Q: What does r2SCAN meta-GGA give for Cs2LaReN4 (Pmn2_1, no. 31)?
A: The density is 5.88 g/cm^3 and the cohesive energy of the solid is 4.81 eV per atom.

Q: What does r2SCAN meta-GGA give for cubic SnSe (P2_13, no. 198)?
A: The density is 5.67 g/cm^3, the energy above the lowest-energy combination of other phases is 12 meV/atom and the cohesive energy of the solid is 3.34 eV per atom.
In the lab, SnSe (Pnma) shows a cohesive energy of 619 kJ/mol (heats of formation). In the lab, SnSe (orthorhombic distorted rock salt, Pnma) shows a density of 6.18 g/cm³ (300 K).